First-principles data

At the WC level, Zn3CdMg2Se6 (P3m1, no. 156) (-0.5% (11-20) biaxial strain) shows an atomic volume of 25 Å3/atom.